Calculated properties

DFT-LDA gives the (11-20) surface of AlNbCN (P3m1) (9.7 Å film) a workfunction of 3.83 eV.

mBEEF gives a (100)-oriented surface of LaRhGa (P4/nmm) (10.7 Å film) a density of states within about 0.2 eV of the Fermi energy of 0.828 states/eV per atom.